{"formula": "LiGa(BO₃)(OH)·H₂O", "sg": "Cc, #9", "xc": "r2SCAN+rVV10", "density [g/cm3]": 2.43, "decomposition energy ΔEd (compound minus competing phases) [meV atom⁻¹]": 31, "cohesive energy per atom [eV atom⁻¹]": 4.76}
{"formula": "CaCu₂O₈V₂", "sg": "P2₁/c, #14", "xc": "r2SCAN+U", "density [g/cm3]": 3.91, "decomposition energy ΔEd (compound minus competing phases) [meV atom⁻¹]": 19}
{"formula": "monoclinic MnO₆V₂", "xc": "r2SCAN+U", "density [g/cm3]": 4.14, "decomposition energy ΔEd (compound minus competing phases) [meV atom⁻¹]": -17}
{"formula": "Pd₃S₄", "sg": "R3̄m, #166", "xc": "vdW-DF-cx", "density [g/cm3]": 6.29, "decomposition energy ΔEd (compound minus competing phases) [meV atom⁻¹]": 129, "total DOS at the Fermi energy [per eV per atom]": 0.36}
{"formula": "Au₃CsS₂", "sg": "P3̄m1, #164", "xc": "DFT (r2SCAN)", "density [g/cm3]": 7.26, "cohesive energy per atom [eV atom⁻¹]": 3.38}
{"formula": "Ca₁₁Fe₂N₁₀", "sg": "Cm, #8", "xc": "DFT (r2SCAN)", "density [g/cm3]": 2.87, "decomposition energy ΔEd (compound minus competing phases) [meV atom⁻¹]": 39, "cohesive energy per atom [eV atom⁻¹]": 4.38}
{"formula": "Mn₂Pd₉Tl", "sg": "P4/mmm, #123", "xc": "DFT (r2SCAN)", "density [g/cm3]": 11.42, "decomposition energy ΔEd (compound minus competing phases) [meV atom⁻¹]": 12, "cohesive energy per atom [eV atom⁻¹]": 4.10, "total DOS at the Fermi energy [per eV per atom]": 0.71}
{"formula": "CsY3O5", "sg": "Pnma", "xc": "r2SCAN+rVV10", "density [g/cm3]": 5.09, "decomposition energy ΔEd (compound minus competing phases) [meV atom⁻¹]": 23, "cohesive energy per atom [eV atom⁻¹]": 6.59}
{"formula": "ordered Zr₀.₁₂₅Ti₀.₈₇₅N", "sg": "Fm3̄m, #225", "xc": "DFT (PBEsol)", "density [g/cm3]": 5.80, "decomposition energy ΔEd (compound minus competing phases) [meV atom⁻¹]": 31, "total DOS at the Fermi energy [per eV per atom]": 0.42}
{"formula": "Mg₃Nd", "sg": "Fm3̄m, #225", "xc": "DFT (r2SCAN)", "density [g/cm3]": 3.55, "decomposition energy ΔEd (compound minus competing phases) [meV atom⁻¹]": -35, "total DOS at the Fermi energy [per eV per atom]": 0.45}
{"formula": "Ti2Cr2C3", "sg": "R-3m", "case": "no spin", "xc": "DFT (r2SCAN)", "density [g/cm3]": 5.61, "cohesive energy per atom [eV atom⁻¹]": 6.06, "total DOS at the Fermi energy [per eV per atom]": 0.692}
{"formula": "Mg₁₆MnP₁₆Sr₇", "sg": "Cm, #8", "xc": "r2SCANh", "density [g/cm3]": 2.83, "decomposition energy ΔEd (compound minus competing phases) [meV atom⁻¹]": 22}
{"formula": "BaCuZn2", "sg": "Cmcm", "xc": "DFT (r2SCAN)", "density [g/cm3]": 6.07, "decomposition energy ΔEd (compound minus competing phases) [meV atom⁻¹]": -4, "cohesive energy per atom [eV atom⁻¹]": 2.41, "total DOS at the Fermi energy [per eV per atom]": 0.42}
{"formula": "F₃LiMg", "sg": "R3c, #161", "xc": "DFT (r2SCAN)", "density [g/cm3]": 2.97, "decomposition energy ΔEd (compound minus competing phases) [meV atom⁻¹]": 13, "cohesive energy per atom [eV atom⁻¹]": 4.74}
{"formula": "S₃₂ScTi₁₅", "sg": "R3̄m, #166", "xc": "r2SCANh", "density [g/cm3]": 3.12, "decomposition energy ΔEd (compound minus competing phases) [meV atom⁻¹]": 37}
{"formula": "Ir₁₇Mg₃₆Tc", "sg": "P4/mmm, #123", "xc": "DFT (PBEsol)", "density [g/cm3]": 7.91, "decomposition energy ΔEd (compound minus competing phases) [meV atom⁻¹]": 72, "total DOS at the Fermi energy [per eV per atom]": 0.32}